{"formula": "amorphous In-Ga-Zn oxide (In:Ga:Zn = 5:1:3)", "case": "O atom (bonded to 1 In and 2 Ga; 3.15 Å from the defect) at an O vacancy (charge +2; the missing O was bonded to 1 In, 1 Ga and 2 Zn; nearest metals Zn at 2.0 Å, Zn at 2.3 Å, In at 2.6 Å, Ga at 2.9 Å and Ga at 3.2 Å)", "xc": "r2SCAN meta-GGA", "remark": "not checked against measurements; a learned potential made the glass; includes a lasting rearrangement of the glass; without the cell's charged background, about 0.2 eV higher per unit of positive charge; with the core hole its sign may differ", "initial-state O 1s binding-energy shift (relative to its element's mean in the defect-free film) [eV]": -0.12, "initial-state O 1s binding-energy shift (relative to the same atom without the defect) [eV]": -0.16}